Calculated properties

[r²SCAN] amorphous Ga-Zn-O with Ga:Zn = 1:2, Ga atom (with a share of the trapped electrons; neighbours O at 1.89, 1.90 and 1.97 Å; nearest metal Zn at 2.47 Å; 3.17 Å from the defect) at interstitial H (charge -1; as a hydroxyl; nearest metals Zn at 2.5 Å, Ga at 2.5 Å, Zn at 2.6 Å, Zn at 2.7 Å and Zn at 3.0 Å) (remark: such values missed their lab check; a learned potential made the glass; metals trap two of the electrons, and in HSE06 such forms are almost never as stable as charge +1; includes a lasting rearrangement of the glass): ⁷¹Ga QCC (C_Q) = -21.9 MHz, electric field gradient asymmetry parameter = 0.40
[r2SCAN+rVV10] otherwise H-covered Ge(001)-2×1, reaction BCl2* + H* → BCl* + HCl(g) (elimination from an adsorbed fragment; the group's Cl leaves with the other site's H, and its B atom bonds to that site) at neighbouring atoms of two dimers in one row (Ge-BCl2 and Ge-H), 2.56 nm² cell: r(B-Ge), bond formed, in the product geometry = 2.09 Å
[r²SCAN] ordered Hf₀.₅Zr₀.₅O₂ (P1̄, #2), Rh_{Zr}, chemically ordered alloy (remark: the spin is unsure): Rh local moment for q = +2 (PAW sphere) = 1.39 Bohr magnetons, Rh local moment for q = +1 (PAW sphere) = 1.13 Bohr magnetons, Rh local moment for q = 0 (PAW sphere) = 0.72 Bohr magnetons
[harmonic transition-state theory on RPBE//rev-vdW-DF2] the reaction Ru(CH2C(CH)CH2)* → Ru* + CH2C(CH)CH2* on Al/Ru-terminated RuAl(110) (remark: the barrier may be far too high, as the path may not begin at the reactant's lowest pose): log10 of the forward rate constant in s⁻¹ at 200 °C = 1.1, log10 of the forward rate constant in s⁻¹ at 300 °C = 3.2, log10 of the forward rate constant in s⁻¹ at 400 °C = 4.6, 300 °C reverse rate constant per site at unit coverages, log10(k/s⁻¹) = 8.6
[GGA-PBEsol] CoSi2 (Fm-3m), randomly placed Ni atoms on Co sites, 5.8 per 100 lattice sites, or 17% of the Co sites: typical spacing from one nickel atom to the closest other nickel atom = 3.75 Å, typical nearest-neighbor distance from Ni to Co = 3.74 Å, typical nearest-neighbor distance from Ni to Si = 2.31 Å, typical spacing from one cobalt atom to the closest other cobalt atom = 3.75 Å, typical nearest-neighbor distance from Co to Si = 2.28 Å, typical spacing from one silicon atom to the closest other silicon atom = 2.64 Å
[HISS] GaN, (Be_{Ga} + Ca_{Ga}) complex, net spin moment: 1 μB for charge -1, 0 μB for charge -2 (remark: the pair isn't bound at some charges; this method missed its lab check): (2−/−) double acceptor level above the valence band = 1.80 eV, (2−/−) double acceptor level below the conduction band = 2.26 eV
[r2SCAN with HSE06 band edges] LiNbO3-type LiTaO₃, Ni_{Li} (remark: less sure for a partly filled d or f shell; a charge may not be stable; the host's gap is unsure; this method missed its lab check): (2+/3+) triple donor level above the valence band = 1.64 eV, (2+/3+) triple donor level below the conduction band = 3.80 eV, (+/2+) double donor level above the valence band = 1.66 eV, (+/2+) double donor level below the conduction band = 3.78 eV
[HSE06 on r2SCAN geometries] amorphous In-Zn-O with In:Zn = 1:1, O atom (bonded to 3 In and 1 Zn; 2.87 Å from the defect) at an O vacancy holding one H (charge -1; as H on metal; the missing O was bonded to 3 In; nearest metals In at 2.1 Å, In at 2.2 Å, In at 2.3 Å, Zn at 3.1 Å and Zn at 3.2 Å) (remark: such values missed their lab check; a learned potential made the glass; it may ionize in a larger cell; metals trap two of the electrons, and in HSE06 such forms are almost never as stable as charge +1; the sign means little, as η is near 1): ¹⁷O C_Q = -2.21 MHz
[r2SCAN+rVV10] monoclinic HfO₂(1̄11) hydroxylated to 2.3 terminal OH/nm² and 2.3 bridging OH/nm², reaction O-TaCl4* + H2O → O-TaCl3(OH)* + HCl (co-reactant's ligand exchange; following O-H* + TaCl5 → O-TaCl4* + HCl; the grafted Ta is bonded to two O of the surface), simulation box cross-sectional area: 1.31 nm2 (remark: the reference surface relaxed to a lower form; the surface rearranged as it relaxed): highest occupied level of the slab relative to the vacuum level before the reaction = -7.45 eV, vacuum-aligned lowest empty level of the slab before the surface reaction = -4.10 eV, vacuum-referenced highest occupied level of the reacted slab once any volatile product has desorbed = -7.26 eV, energy of the slab's lowest unoccupied state relative to the vacuum level after reaction and removal of any gas-phase product = -3.55 eV
[transition-state theory on PBEsol with r2SCAN+rVV10's prefactor] single cobalt adatom on the (111) surface of platinum with quarter-monolayer sulfur coverage (remark: not checked against measurements; the added element's arrangement is assumed): jump rate per path along the easiest diffusion direction at 25 °C = 220 s⁻¹, jump rate per path along the easiest diffusion direction at 100 °C = 25000 s⁻¹, jump rate per path along the easiest diffusion direction at 250 °C = 5.4e+06 s⁻¹, jump rate per path along the easiest diffusion direction at 400 °C = 1.1e+08 s⁻¹
[RPBE on rescaled rev-vdW-DF2 geometries] O at a subsurface interstitial site of Ru(101̄1), weakest-bound O at 4.5 atoms/nm² (3/cell), most stable subsurface site at depth ≤ 2.15 Å, others still adsorbed (remark: the same calculation in rev-vdW-DF2 missed its lab check on pure metals): energy referenced to oxygen adsorbed on the surface = 2.79 eV
[harmonic transition-state theory on r2SCAN+rVV10//rev-vdW-DF2] reaction Rh(CH2CHCHCH2)(Cp)* → Rh(Cp)* + CH2CHCHCH2* on Rh(100) (remark: the same calculation in rev-vdW-DF2 missed its lab check on barriers; it probably has a faster way to split): 300 °C reverse rate constant per site at unit coverages, log10(k/s⁻¹) = 4.0, log10 of the reactive sticking coefficient at 300 °C = 0.0
[HISS + transition-state theory with a kT/h prefactor] •Ga≡As3 defect near the Al₂O₃/In₀.₅Ga₀.₅As(110) interface, 0.8 Å into the In0.5Ga0.5As from interface 2, the lower (110) face of In0.5Ga0.5As against Al2O3, total charge 0, reaction: Ga-H → bare Ga + H in a nearby bond (remark: one path at one site in one model; the bonds that change differ from those named; the products have a lower arrangement; not checked against measurements): log10 of the ZPE-corrected reverse rate constant in s⁻¹ at 125 °C = 7.2, log10 of the ZPE-corrected reverse rate constant in s⁻¹ at 400 °C = 9.8
[ωB97M-V//ωB97X-D3(BJ)] gaseous GaH2(hmds), name: (bis(trimethylsilyl)amido)dihydridogallium: N 2p component of the MO emptied upon vertical ionization = 60 %, C 2p component of the MO emptied upon vertical ionization = 24 %, Ga 4p component of the MO emptied upon vertical ionization = 5 %, r_rms of the orbital vacated on vertical ionisation = 2.0 Å
[harmonic transition-state theory on RPBE//rev-vdW-DF2] TiI4* dissociation into TiI3* and I* on Al-terminated Al3Ti(110) with 17.1 preadsorbed H atoms per nm², cell cross-section 1.4 nm^2 (remark: the search may have missed a lower arrangement of the layer; may be too fast, as any rise to the separated fragments isn't counted): log10 of the unblocked reaction probability per gas-surface encounter at 300 °C (no blocking by the layer) = -8.3
[r2SCAN+rVV10] a-Y₂Si₂O₇, one N2 molecule, most favorable site in one cell, center to nearest glass atom 2.39 Å before insertion, shortest contact after insertion 2.54 Å for N–O, no thermal motion (remark: a learned potential made the glass): harmonic vibrational frequency of the guest's highest mode with the glass atoms frozen = 2460 cm^-1, ω_harm of the guest (2nd highest mode, fixed host) = 300 cm^-1, 3rd highest harmonic frequency of the guest (host atoms fixed) = 260 cm^-1, rigid-host harmonic frequency ω of guest mode 4 (in descending order of frequency) = 230 cm^-1, rigid-host harmonic frequency ω of guest mode 5 (in descending order of frequency) = 220 cm^-1, rigid-host harmonic frequency ω of guest mode 6 (in descending order of frequency) = 160 cm^-1
[HSE06 ΔSCF] non-crystalline ZrO₂ layer over a non-crystalline Al₂O₃ underlayer, Zr atom (bonded to 6 O at 2.01 to 2.15 Å; 2.2 Å from the defect's centre; 4.7 Å into the amorphous ZrO2 from the other interface) at an O vacancy (charge +2; 5.5 Å into the amorphous ZrO2 from the interface) in a stack (remark: atoms' shifts narrowly missed their lab check; one small model of the interface; includes a wider rearrangement of the stack): Zr 3d XPS peak shift toward higher binding energy from the average position inside the amorphous ZrO₂ before the defect is introduced = 0.01 eV
[optB88-vdW//rev-vdW-DF2] SiH₂I₂(ad) → SiHI₂(ad) + H(ad) on NiSi(111) (Ni/Si-terminated) with dmap precoverage 1.9 nm⁻², 1.54 nm² cell, dmap: 1-dimethylamino-2-propoxide (remark: the same calculation in rev-vdW-DF2 missed its lab check on clean surfaces' barriers; the layer has a lower arrangement that the search missed): barrier height from the adsorbed reactant to the transition state = 0.11 eV, E_TS − E(gas-phase reactant) = -0.92 eV
[RPBE//r2SCAN+rVV10] θ-phase TaN(0001) with one monolayer of NH occupying the lattice sites of the next N layer, reaction N-Ta(NMe2)4* + H → N-Ta(NMe2)3(NMeCH2)* + H2 (hydrogen abstraction by a radical; following N-H* + Ta(NMe2)5 → N-Ta(NMe2)4* + HNMe2; the grafted Ta is bonded to one N of the surface), slab model with a 0.89 nm² lateral cell (remark: not checked against measurements; its electronic state is in doubt): E_a from the adsorbed state = -0.04 eV, E_TS relative to separated reactants = 0.01 eV, ΔE‡_rev (adsorbed products) = 1.01 eV, overall activation energy, largest rise from any state to a later one, with desorption included = 0.05 eV
[HSE06 ΔSCF on r2SCAN geometries] amorphous indium gallium zinc oxide with an atomic ratio of In:Ga:Zn = 3:1:2, O atom (of those within 4 Å) whose 1s level changes most at an O vacancy holding one H (charge -1; with two electrons trapped on metals) (remark: not checked against measurements; a learned potential made the glass; without the cell's charged background, about 0.2 eV higher per unit of positive charge; most sites may ionize in a larger cell; some sites aren't minima in HSE06; some sites include a lasting rearrangement of the glass; most sites are probably less stable than at charge +1): ΔE_B(O 1s) relative to the O average in the defect-free film (mean of 22 sites) = -0.41 eV, lowest O 1s core-level shift among 22 sites, relative to the mean O 1s binding energy of the defect-free film = -1.01 eV, E_b(O 1s, highest of 22 sites) − E_b(O 1s, defect-free film mean) = 0.71 eV, average O 1s BE shift for the 4 sites with 2 In and 1 Ga nearest neighbors (vs. the O mean in the defect-free film) = -0.06 eV, O 1s ⟨ΔE_b⟩ over the 3 sites with bonds to 2 In, 1 Ga and 1 Zn (zero at the mean O binding energy of the film without defects) = -0.20 eV, average O 1s BE shift for the 3 sites with 2 In and 1 Zn nearest neighbors (vs. the O mean in the defect-free film) = -0.82 eV
[r2SCAN molecular dynamics] α-cristobalite SiO2(101) with 4.9 single silanols per nm², then modified (OH replaced by Cl: 1.2 per nm²), recoil ejection of Si from the surface, kick along the outward normal to the Si atom, which has 4 Si-O bonds to the surface and lies 2.77 Å below the highest atom, 1.63 nm² cell at 0 K, one trajectory after a recoil of 30.48 eV: upward displacement of the Si atom at 3.81 fs = 0.54 Å, upward displacement of the Si atom at 7.98 fs = 1.07 Å, upward displacement of the Si atom at 11.64 fs = 1.51 Å, upward displacement of the Si atom at 16.37 fs = 2.03 Å, upward displacement of the Si atom at 21.75 fs = 2.55 Å, upward displacement of the Si atom at 27.96 fs = 3.07 Å
[r2SCAN+rVV10] atomic N adsorbed on bare diamond(100), with symmetric dimers (2×1), surface coverage 0.99 /nm²: adsorbate charge state from Bader charge analysis (net charge, electron gain negative) = -0.54 e, vacuum-level change caused by the adsorbate = 0.20 eV, absolute value of the Hirshfeld magnetic moment on the adsorbate = 0.74 Bohr magnetons
[ωB97X-D3(BJ)] reactant adduct in the vapor-phase ligand-exchange step CuI + Al(CH₃)₂Cl → CuCl + Al(CH₃)₂I, calculated as a singlet: entropy change from the isolated reactants at 298 K and 1 bar = -155.2 J/(mol K), Cu–Al bond length (additional bond between the reactants) = 2.39 Å, Mayer bond index of the additional Cu–Al bond joining the two reactants = 0.28, Cu–C bond length (additional bond between the reactants) = 2.04 Å, Mayer bond index of the additional Cu–C bond joining the two reactants = 0.58, Hirshfeld charge of the first reactant fragment = 0.22 e
[ωB97M-V/SMD//B3LYP-D4 with 12 explicit outer waters] aqueous [Ce(C₂H₃O₂)₂(H₂O)₆]²⁺ ion, bicapped square antiprismatic, singlet, ligand bound by 4 carboxyl O; ligand, in any protonation state: acetate: sum of IAO charges on the outer-shell water molecules = 0.56 e